Within r2SCAN meta-GGA, monoclinic Y2MgPdO5 (space group P21/m) is found to have a calculated density of 5.79 g/cm3, a formation energy ΔEcp relative to the most competing phases of 111 meV atom⁻¹ and a cohesive energy Ec of 5.97 eV per atom.

orthorhombic FeO (space group Pnma) was studied in r2SCAN+U, where its calculated density equals 5.05 g/cm3. In the lab, FeO (Fm-3m) shows a density of 5.99 g/cm³.

triclinic Pd2Ir2S5 (space group P1) was studied in r2SCAN+rVV10, where its calculated density equals 8.42 g/cm3, its formation energy ΔEcp relative to the most competing phases equals 119 meV atom⁻¹, its cohesive energy Ec equals 4.76 eV per atom and its D(EF) equals 0.16 per eV per atom.

Within r2SCAN meta-GGA, LaAu3Zn5 (space group Pnma) is found to have a calculated density of 10.65 g/cm3, a formation energy ΔEcp relative to the most competing phases of 4 meV atom⁻¹, a cohesive energy Ec of 2.86 eV per atom and a D(EF) of 0.40 per eV per atom.

orthorhombic CuMgGe3N5 (space group P2221) was studied in r2SCAN meta-GGA, where its calculated density equals 5.08 g/cm3, its formation energy ΔEcp relative to the most competing phases equals 191 meV atom⁻¹ and its cohesive energy Ec equals 4.30 eV per atom.

monoclinic MoH2F8 (space group C2) was studied in r2SCAN+rVV10, where its calculated density equals 3.06 g/cm3, its formation energy ΔEcp relative to the most competing phases equals 49 meV atom⁻¹ and its cohesive energy Ec equals 3.90 eV per atom.

Within r2SCAN meta-GGA, Ca4AuSb3 (space group P21/m) is found to have a calculated density of 5.05 g/cm3, a formation energy ΔEcp relative to the most competing phases of -5 meV atom⁻¹ and a cohesive energy Ec of 3.55 eV per atom.

Within r2SCAN meta-GGA, NdTb2O5 (space group R-3m) is found to have a calculated density of 7.87 g/cm3, a formation energy ΔEcp relative to the most competing phases of 161 meV atom⁻¹ and a D(EF) of 0.44 per eV per atom.

Within r2SCAN meta-GGA, BaHfAl (space group Pmmn) is found to have a calculated density of 5.68 g/cm3, a formation energy ΔEcp relative to the most competing phases of 56 meV atom⁻¹, a cohesive energy Ec of 4.26 eV per atom and a D(EF) of 0.71 per eV per atom.

scheelite-type YVO4 was studied in r2SCAN meta-GGA, where its calculated density equals 4.78 g/cm3, its formation energy ΔEcp relative to the most competing phases equals 23 meV atom⁻¹ and its cohesive energy Ec equals 6.63 eV per atom. Experiment gives YVO4 (wakefieldite, I41/amd) a density of 4.21 g/cm³ (synthetic).

Within r2SCAN meta-GGA, triclinic ZnGeSiO5 (space group P1) is found to have a calculated density of 4.51 g/cm3, a formation energy ΔEcp relative to the most competing phases of 41 meV atom⁻¹ and a cohesive energy Ec of 5.23 eV per atom.

trigonal PtIn2Te5 (space group P-3m1) was studied in r2SCAN+rVV10, where its calculated density equals 7.76 g/cm3, its formation energy ΔEcp relative to the most competing phases equals 44 meV atom⁻¹, its cohesive energy Ec equals 3.37 eV per atom and its D(EF) equals 0.31 per eV per atom.

Within r2SCAN+rVV10, monoclinic CuInO(AsO4) (space group P21/c) is found to have a calculated density of 5.75 g/cm3, a formation energy ΔEcp relative to the most competing phases of 27 meV atom⁻¹ and a cohesive energy Ec of 4.44 eV per atom.

Within r2SCAN meta-GGA, ScHfGe2N5 (space group C2/m) is found to have a calculated density of 5.79 g/cm3 and a cohesive energy Ec of 5.66 eV per atom.

Within r2SCAN+U, orthorhombic YPtCrO5 (space group Pbam) is found to have a calculated density of 7.59 g/cm3 and a formation energy ΔEcp relative to the most competing phases of 94 meV atom⁻¹.

hexagonal Li2MgTi3Sb2Te3 (space group P63mc) was studied in r2SCAN meta-GGA, where its calculated density equals 4.91 g/cm3, its formation energy ΔEcp relative to the most competing phases equals 121 meV atom⁻¹, its cohesive energy Ec equals 3.56 eV per atom and its D(EF) equals 0.13 per eV per atom.